Calculated properties

Cu monomer on a monolayer of Ru strained pseudomorphically to Pt(111) by GGA-PBEsol (remark: the added element's arrangement is assumed) => shortest adatom–Ru bond length at the global-minimum site 2.45 Å, height h at the preferred adsorption site, above the top atom of the clean surface 1.69 Å, Bader charge at the most stable site 0.05 e, abs(μ_spin) on the adatom (Hirshfeld, lowest site) 0.00 Bohr magnetons